1. fcc aluminum: r²SCAN density of states within about 0.2 eV of the Fermi level 0.348 states/eV per atom, mean Fermi velocity 15.40 10⁵ m/s, shear modulus (Hill average) 45.91 GPa, Young's modulus (Hill average) 118.3 GPa, energy relative to the hcp structure -42.08 meV/atom, Poisson's ratio (Hill average) 0.289; vs experiment: shear modulus = 25 GPa (fcc, 298 K), Young's modulus = 70.6 GPa, Poisson's ratio = 0.33 (cast)
2. AgCuF2 [P4/mmm]: r2SCAN+D3(BJ) (remark: doubtful) density of states within about 0.2 eV of the Fermi level 0.352 states/eV per atom
3. HfNbO4 [P-4m2], +2% biaxial strain in the (001) plane: DFT-LDA (remark: doubtful: the average over energy may be far from the value at the Fermi level itself, and can even change the other way) density of states within about 0.2 eV of the Fermi level 0.652 states/eV per atom
4. Pd2AgSn2 [P3m1]: RPBE density of states within about 0.2 eV of the Fermi level 0.349 states/eV per atom
5. rock-salt lutetium monoselenide [Fm-3m]: GGA-PBE density of states within about 0.2 eV of the Fermi level 0.489 states/eV per atom, mean Fermi velocity 8.402 10⁵ m/s
6. TiCoIr [Imma]: r²SCAN density of states within about 0.2 eV of the Fermi level 1.268 states/eV per atom
7. RuNiAl4 [R-3m], +1% biaxial strain in the (10-10) plane: AM05 density of states within about 0.2 eV of the Fermi level 0.544 states/eV per atom
8. ordered W0.5Mo0.5 [Cmmm]: DFT-LDA (remark: doubtful: the k-mesh, or the interpolation on it, may be too coarse) density of states within about 0.2 eV of the Fermi level 0.565 states/eV per atom
9. FePtNi2 [F-43m]: GGA-PBE (remark: doubtful) density of states within about 0.2 eV of the Fermi level 2.434 states/eV per atom, mean Fermi velocity 1.476 10⁵ m/s
10. Ta2Nb3N5 [C2/m], at 2 GPa: r2SCAN+rVV10 density of states within about 0.2 eV of the Fermi level 0.377 states/eV per atom
11. Ba2RuTaO6 [Fm-3m]: TPSS density of states within about 0.2 eV of the Fermi level 0.315 states/eV per atom
12. HfSi3C2Ge2 [Cmm2]: r²SCAN density of states within about 0.2 eV of the Fermi level 0.225 states/eV per atom